When Si diffusion along the Σ17 (530)[001] symmetric tilt grain boundary in bcc W is calculated with PBEsol (remark: the same calculation in r2SCAN missed its lab check; may depend on the cell's width), the E_m of the substitutional Si–W vacancy pair along [001] is 1.93 eV.